{"formula": "Co3N", "sg": "P6322", "case": "+0.8% biaxial strain in the (10-10) plane", "xc": "SevenNet-l3i5 (machine-learned potential)", "energy relative to the unstrained cell [meV/atom]": 0.659, "mean in-plane stress, positive in tension [GPa]": 1.356}
{"formula": "ZnIn8", "sg": "#139", "xc": "PBEsol", "energy of formation [eV/atom]": 0.04}
{"formula": "HfFeAl5", "sg": "#123", "xc": "LDA", "calculated band gap [eV]": 0.00}
{"formula": "ZrAu5Ag2", "sg": "#139", "case": "keeping the ZrPd5Ag2 lattice", "xc": "r2SCAN", "density of states within about 0.2 eV of the Fermi level [states/eV per atom]": 0.322}
{"formula": "WGe2", "sg": "#139", "case": "under biaxial strain of +2.4% in the (001) plane", "xc": "PET-MAD-S 1.6 (machine-learned potential)", "energy relative to the unstrained cell [meV/atom]": 20.02, "mean in-plane stress, positive in tension [GPa]": 8.450}
{"formula": "rock salt GaN", "sg": "#225", "xc": "MN12-SX", "calculated band gap [eV]": 2.08, "lab value": "GaN (2H, P63mc): band gap = 3.4 eV"}
{"formula": "CsClF6", "sg": "#148", "xc": "r2SCAN", "remark": "doubtful", "hole mass (harmonic mean over directions) [m_e]": 4.207}
{"formula": "NbMoAgAl5", "sg": "#25", "xc": "PBEsol+DMFT", "largest lasting moment of a d shell in the paramagnet [μB]": 0.140, "largest instantaneous moment of a d shell [μB]": 1.729, "mass enhancement of the quasiparticles": 1.105}